Relaxed structures from a DFT study of the gas-phase protolysis GaF3 + CH3CH2OH → Ga(CH3CH2O)F2 + HF

They can include metastable forms and fragments. Learned potentials proposed many of the starting structures.

A free molecule (2 C, 2 F, 1 Ga, 5 H and 1 O atoms, singlet), relaxed in ωB97X-D3(BJ):
11
pbc="F F F"
Ga -0.84 1.703 0.553
C 0.277 -1.009 -0.896
H -0.692 -1.5 -1.074
H 1.074 -1.669 -1.275
H 0.317 -0.074 -1.48
C 0.469 -0.732 0.586
H 0.465 -1.675 1.158
H 1.446 -0.246 0.761
O -0.588 0.065 1.129
F -2.202 2.644 1.072
F 0.273 2.493 -0.535

The reactants' complex (2 C, 3 F, 1 Ga, 6 H and 1 O atoms, singlet), relaxed in ωB97X-D3(BJ):
13
pbc="F F F"
Ga -1.37 1.207 0.63
F -2.669 0.039 0.531
F -1.207 2.193 2.079
F -0.885 1.951 -0.89
C 0.275 -1.192 -1.001
H 0.909 -1.584 -1.811
H -0.533 -0.605 -1.46
H -0.163 -2.039 -0.454
C 1.118 -0.334 -0.085
H 1.944 -0.905 0.364
H 1.515 0.549 -0.607
O 0.273 0.124 1.017
H 0.791 0.595 1.686
